First-principles data

Crystal, Space group, Case, Theory, Remark, Result
HfSiO4, I41/amd, "B on Si's site, in its lowest form at each charge", HSE06 hybrid DFT, the supercell may bias an open shell's anisotropy; not checked against measurements, "algebraically smallest eigenvalue of Pij, the elastic dipole tensor, in the 0 charge state (positive if the crystal expands) -14.0 eV; median of the three elastic dipole tensor eigenvalues for the defect with charge 0 (positive when the crystal tends to expand) -9.7 eV; largest eigenvalue of the defect force-dipole tensor at charge 0 (positive when the defect expands the lattice) -3.3 eV"
HfZrO4, Pc, "vacancy of O next to a vacancy of O, an ordered alloy, in its lowest form at each charge", r2SCAN meta-GGA, the supercell may bias an open shell's anisotropy; not checked against measurements, "minimum principal component of the elastic dipole tensor, charge state +1, Fermi level at the valence band maximum (positive for expansion) -7.8 eV; intermediate principal value of the force dipole tensor (elastic dipole, positive for dilation of the crystal) in the +1 charge state, EF at the valence band top -5.1 eV; P_max(q = +1, EF = E_VBM), largest eigenvalue of the elastic dipole tensor (positive = expansion) 0.2 eV"
4H-silicon carbide, -, "O_i, ground-state structure at each charge state q", DD-r2SCAN, not checked against measurements, "minimum principal component of the elastic dipole tensor, charge state -2, Fermi level at the valence band maximum (positive for expansion) 11.3 eV; intermediate principal value of the force dipole tensor (elastic dipole, positive for dilation of the crystal) in the -2 charge state, EF at the valence band top 11.3 eV; P_max(q = -2, EF = E_VBM), largest eigenvalue of the elastic dipole tensor (positive = expansion) 22.2 eV"
monoclinic IGZO, P2/m, "Sn_In–V_Zn complex, cations ordered, energetically most favourable configuration at each charge", DD-r2SCAN, not checked against measurements, "minimum principal component of the elastic dipole tensor, charge state -1, Fermi level at the valence band maximum (positive for expansion) -6.1 eV; intermediate principal value of the force dipole tensor (elastic dipole, positive for dilation of the crystal) in the -1 charge state, EF at the valence band top -2.0 eV; P_max(q = -1, EF = E_VBM), largest eigenvalue of the elastic dipole tensor (positive = expansion) -1.3 eV"